First-principles data

compound; space group; functional; L*; CIE a*; CIELAB yellow-blue coordinate b*; CIELAB chroma C*
Os1 Re1 V6; P4/mmm, No. 123; r2SCAN; 80; -1; 3; 3
Al3 Au1 La2 Zn4; P-4m2, No. 115; r2SCAN; 80; -1; 2; 2